Simulation summary

slab model of the monoclinic HfO2 (001) surface (P21/c, free-standing, 6 cation layers), 1 Ce_Hf in a bare 2×1 cell of 53 Å², dopants in the first cation layer by PBEsol on r²SCAN+rVV10 geometries (remark: the same calculation in r2SCAN+rVV10 missed its lab check) => segregation energy from the film's middle (negative if favorable) -1.245 eV per Ce